Calculated properties

C<sub>3</sub>Hf<sub>4</sub>N<sub>3</sub>Zr<sub>2</sub> (C2/m)
functional: DFT (PBE)
remark: doubtful: it includes the strain energy of another functional's geometry
energy of mixing from Zr2CN and Hf2CN in the C2/m structure: 3.455 meV/atom